Calculated properties

Compound & Symmetry & System & Theory & Result & observed \\
\hline
P2 Pb1 Rb4 Se8 & Ibam, #72 & (001) surface plane & r2SCAN+rVV10 & specific surface energy 0.33 J/m2 & - \\
cubic holmium pyrogermanate & - & - & r2SCAN & V/N 10.9 Å³ per atom & - \\
1T-rhodium ditelluride & P$\bar{3}$m1, #164 & (0001) surface plane & r2SCAN+rVV10 & WF 5.22 eV & - \\
Au1 Si1 & Cmcm, #63 & - & r2SCAN & pressure derivative of the highest zone-centre vibrational frequency 5.48 cm⁻¹ per GPa; Gruneisen parameter of the highest-frequency Gamma-point phonon 1.08; pressure coefficient of the highest-frequency Raman mode 5.48 cm⁻¹ per GPa; minimum Grüneisen parameter of zone-center modes above 50 cm⁻¹ 0.55; bulk modulus K under hydrostatic loading 92 GPa; highest Γ-point phonon frequency without LO–TO splitting 470 cm^-1 & - \\
BaSrO2 & R-3m & - & HSE06 & computed VBM–CBM gap 3.99 eV & - \\
Gd1 Sn1 Te1 & P4/nmm, #129 & - & r2SCAN+rVV10 & crystal density 7.88 g/cm³; energy relative to competing phases 9 meV per atom; energy of cohesion 4.55 eV/atom; density of states at the Fermi energy 0.47 per eV per atom & - \\
ordered Hg$_{0.25}$Cd$_{0.75}$Te & P$\bar{4}$3m, #215 & - & a fit to the RPA's screening (on r2SCAN's bands) & reciprocal screening length 1.12 Å⁻¹ & - \\
BaTi$_4$O$_9$ (barium tetratitanate) & Pmmn, #59 & - & r2SCAN & crystal density 4.50 g/cm³; energy relative to competing phases 9 meV per atom; energy of cohesion 6.68 eV/atom & density 4.55 g/cm³ (298 K) \\
V$_2$N (divanadium nitride) & P$\bar{3}$m1, #164 & - & r2SCAN & magnetization M 0.00 μ_B/atom & - \\
wurtzite-stannite Ag$_2$HgSnSe$_4$ & - & - & r2SCAN+rVV10 & width of the hyperbolic energy window 0.00 eV; C* 4; perceptual lightness L* 60; red–green coordinate a* 2; b* color value (+ yellow, − blue) -4; fraction of incident solar radiation absorbed by a flat surface 72 % & - \\
W3B2 & Cmmm & - & r2SCAN & formation energy from the elements -0.29 eV/atom & - \\
Ba3 O4 Zn1 & Cmc2$_1$, #36 & light: 250, lifetime: 1, gap: HSE06, bands: semilocal & a photovoltaic cell's simulation (drift-diffusion, with HSE06's gap and AMSET on r2SCAN's bands) & monochromatic cell efficiency η at 250 nm 59.0 %; Voc (250 nm laser) 3.58 V; J$_{sc}$/P$_{in}$ (250 nm laser) 200 mA/W; FF (laser, λ = 250 nm) 82 % & - \\
SrV$_2$O$_6$ (strontium metavanadate) & Pnma, #62 & - & r2SCAN+U & formation energy from the elements -2.69 eV/atom & - \\
Ba3ZnNb2O9 & P-3m1 & - & r2SCAN with the gap of HSE06, with independent particles & maximum refractive index over all polarization directions at a wavelength of 450 nm 2.24 & - \\
Mg3 N4 W1 & Pmn2$_1$, #31 & temperature: 300 & Boltzmann equation in the hybrid HSE06 & orientationally averaged κ$_{ph}$ at T = 300 K from the BTE with HSE06 force constants 35.53 W m⁻¹ K⁻¹; lowest directional lattice thermal conductivity at 300 K from the Boltzmann transport equation with HSE06 30.37 W m⁻¹ K⁻¹; max-to-min anisotropy ratio of the phonon thermal conductivity at 300 K from HSE06 BTE calculations 1.29; HSE06 mean relative line width of the phonon modes at 300 K from the Peierls-Boltzmann equation 0.71 %; ratio of coherences' conductivity κ$_C$ to total lattice thermal conductivity at 300 K (Boltzmann equation, HSE06) 0.67 % & - \\
Co2FeO4 & Imma & - & HSE06 & computed smallest valence-to-conduction band separation at the same k-point 2.48 eV & - \\